compound; space group; case; theory; remark; result
gaseous CoBr(CO)2; -; name: bromodicarbonylcobalt; binary-encounter-Bethe (BEB) theory on G0W0 levels//ωB97X-D3(BJ); not checked against measurements; "total ionization cross section at an incident electron energy of 70 eV 13.3 Å²; total ionization cross section at an incident electron energy of 100 eV 13.5 Å²; total ionization cross section at an incident electron energy of 200 eV 11.6 Å²; total ionization cross section at an incident electron energy of 500 eV 7.40 Å²; total ionization cross section at an incident electron energy of 1000 eV 4.66 Å²"
diamond cubic Si; Fd3̄m; sulfur-selenium pair (S_Si–Se_Si), net spin 0 μB at charge +2 and 1 μB at charge +1; HSE06; -; "mass-weighted displacement ΔQ between charge states +2 and +1 0.55 amu^½ Å; peak atomic displacement for the +2/+1 charge-state pair 0.03 Å"
a shorted capacitor of polar (Pca21) Hf0.5Zr0.5O2 (111) between Rh(111) electrodes; -; 6 cation planes thick, ordered alloy, fcc Rh strained to fit the film, abrupt single-domain model, polarization counted from cubic fluorite, with 1 O removed for each outermost cation at its top interface, polarized away from the top interface; PBEsol with a finer k-mesh on r²SCAN+rVV10 geometries; "not checked against measurements; includes any change in the interface's reconstruction"; formation energy of the O-deficient interface from the stoichiometric one, referenced to O₂ at 0 K without correction 3.34 eV per O removed
amorphous mixed oxide of indium, gallium and zinc in the atomic proportions 1:4:1; -; O atom (bonded to 3 Ga at 1.84 to 1.90 Å), defect-free, quenched sample 8; LAK on r²SCAN geometries; "such values missed their lab check; a learned potential made the glass"; ¹⁷O quadrupole coupling constant (C_Q) 5.96 MHz
monolayer boron phosphide on a polar monolayer of CuInP2Se6; -; 2×2 on 1×1 cells, the polar layer strained to fit, the polar layer's dipole towards boron phosphide, which lies on its side with the Cu; rev-vdW-DF2 with spin-orbit coupling; not checked against measurements; "EV − E_vac(top) at K in the supercell's folded Brillouin zone -5.318 eV; layer 1 contribution to the VBM (layers counted from the bottom) 16 %; layer 2 contribution to the VBM (layers counted from the bottom) 84 %; conduction band edge Ec at the supercell Γ point with respect to the vacuum above the slab -4.503 eV; share of the CBM partial charge density in layer 1 from the bottom 98 %; share of the CBM partial charge density in layer 2 from the bottom 2 %"
diffusion of the pair of substitutional Cl and a vacancy on Al sites along the Σ3 (111)[11̄0] symmetric tilt grain boundary in CsCl-type IrAl; -; -; PBEsol; not checked against measurements; point-defect segregation energy from bulk IrAl (negative if exothermic) 0.08 eV
2H-WSe2 (P63/mmc) with V on 12.5% of the W sites (2.0×10²¹ cm⁻³); -; bulk layered crystal, periodic array of neutral dopants, at the undoped r2SCAN+rVV10 lattice, no spin-orbit coupling; LAK on r²SCAN+rVV10 geometries; not checked against measurements; "band centre of the minority-spin V d states in the conduction band above the VBM 2.00 eV; bottom of the minority-spin V d level in the conduction band above the valence band edge 1.46 eV; E_top of the minority-spin V d conduction-band level − E_VBM 2.73 eV; filling of the minority-spin CB level with V d character 0.0 %; fraction on the vanadium atom of the minority-spin V d level in the conduction band 42 %"
hydroxylated anatase TiO2(001), with 4.7 terminal OH per nm²; -; "C atom (bonded to 3 H and Si; one of 2 alike) of intact adsorbed SiMe2(NMe2)2, coverage 0.78 per nm²"; PBEsol ΔSCF on r²SCAN+rVV10 geometries; "its lab check passed, but had no case like this; the real surface's full reconstruction is left out; at best metastable, as a reacted form is lower"; C 1s core-level binding energy (CLBE, from the surface's pre-adsorption vacuum level, aligned to one measured peak) 289.21 eV
amorphous In-Ga-Zn oxide (In:Ga:Zn = 1:3:6); -; "O atom (bonded to 1 In, 1 Ga and 1 Zn; 3.37 Å from the defect) at interstitial H (charge +1; as a hydroxyl; nearest metals Zn at 2.3 Å, Zn at 2.4 Å, Zn at 2.8 Å, Zn at 2.9 Å and In at 2.9 Å)"; HSE06 on r²SCAN geometries; "such values missed their lab check; a learned potential made the glass"; ¹⁷O quadrupole coupling constant (C_Q) 3.52 MHz
phosphosilicate glass with one P to eight Si (modelled as Si32P4O74); -; reaction P-O + CH3OH → P-OCH3 + H-O of one molecule with one P-O bond, at one 1.59 Å bond picked for a low product, with the attacked P bonded to 4 O, and the leaving O to 2 P at an angle of 132° to the bond, in the product; r²SCAN+rVV10; the glass is a bond-switching model; "separation between the P under attack and the departing O 3.73 Å; d(P–O) between the attacked atom and the O from the molecule 1.56 Å; O–H distance (O from the molecule, H the transferred atom) 3.50 Å; O···H distance (leaving atom to transferred atom) 1.03 Å"
short-circuited HfN(111)/Al₀.₇₅Y₀.₂₅N(0001)/HfN(111) capacitor with a wurtzite film and N-terminated electrodes; -; 8 cation planes thick, ordered alloy with zigzag chains of the rarer cation, rock-salt HfN strained to fit the film, abrupt single-domain model, planes counted from the interface that the polarization points away from; r²SCAN+rVV10; "not checked against measurements; an electrode reconstructed"; "mean net Bader charge on the cations of cation layer 7 2.28 e; mean net Bader charge on the cations of cation layer 8 2.28 e"
NiAl; Pm3̄m; V dissolved, rich limits set by the pure elements or spontaneous vacancies, ignoring other compounds; PBEsol on r²SCAN geometries; "the same calculation in r2SCAN missed its lab check; this route is in doubt"; "Ni-rich equilibrium activation enthalpy of diffusion via V_Ni, with its most stable site as the zero of energy 5.65 eV; activation energy for Ni-vacancy-mediated diffusion at equilibrium under Al-rich conditions, referenced to the most stable site 2.62 eV"
CHN(C)CHCHN* → CHCHN* + CHNC* on Co/Si-terminated CoSi₂(110); -; -; harmonic transition-state theory on optB88-vdW//rev-vdW-DF2; "the same calculation in rev-vdW-DF2 missed its lab check on barriers; the surface itself rearranges; the barrier may be far too high, as the path may not begin at the reactant's lowest pose"; "log10 of the forward rate coefficient in s⁻¹ at 200 °C 6.0; log10 of the forward rate coefficient in s⁻¹ at 300 °C 7.3; log10 of the forward rate coefficient in s⁻¹ at 400 °C 8.2"
the reaction Mo(CH2CHCH2)Cp(CO)2* + H* → Mo(CH2CHCH2)(CO)2* + CpH* on Mo(110) precovered with 11.4 H per nm²; -; 1.75 nm² cell; rev-vdW-DF2; "this method missed its lab check on clean surfaces' barriers; the barrier may be too high, as the path starts above the reactants' lowest state; only an estimate, as no saddle converged; the clean surface's cell may differ in width; the clean surface's value is doubtful; it binds differently on the clean surface"; transition-state energy relative to that on the clean surface, both referenced to the gas phase 1.92 eV
migration of Ru atoms along the symmetric Σ7 [1̄11] tilt grain boundary on the (321) plane in fcc Ir; -; -; PBEsol; "the same calculation in r2SCAN missed its lab check; not relaxed in its magnetic state"; segregation energy from the Ir lattice interior, most stable bulk site as reference (negative = stable segregation) -0.03 eV
gaseous Co(vtms); -; name: (vinyltrimethylsilane)cobalt; ωB97M-V//ωB97X-D3(BJ); "not checked against measurements; a ground state's spin is unsure; spin-contaminated"; IP_ad (cation rearranges during geometry optimization) 5.40 eV